compound	space group	system	functional	remark	result
lutetium adatom on the aluminum/lutetium-terminated (100) face of L1_2-ordered Al3Lu	-	ideal cut, lowest-energy termination	RPBE	the same calculation in r2SCAN missed its lab check on pure metals' adatoms	hopping barrier 0.09 eV; Ea of diffusion, formation energy included, stoichiometric crystal at 300 °C 2.62 eV
alpha-Al2O3	R-3c, no. 167	vacancy-mediated chlorine diffusion on the oxygen sublattice, path: the lowest for long-range travel, charge +3	HSE06	the pair may not be bound; not checked against measurements	activation energy for migration 2.25 eV